DFT results

non-crystalline In–Ga–Zn oxide with [In]:[Ga]:[Zn] = 2:2:1, O atom (bonded to 3 In and 1 Zn; 3.09 Å from the defect) at interstitial H (charge +1; as a hydroxyl; nearest metals Ga at 2.3 Å, Ga at 2.4 Å, Ga at 2.6 Å, Zn at 2.7 Å and In at 2.7 Å)
functional: r2SCAN
remark: not checked against measurements; a learned potential made the glass; without the cell's charged background, about 0.2 eV higher per unit of positive charge; with the core hole its sign may differ
initial-state chemical shift of the O 1s binding energy from its mean in the defect-free film: -0.60 eV
initial-state oxygen 1s core-electron binding energy minus that of the same atom without the defect: 0.02 eV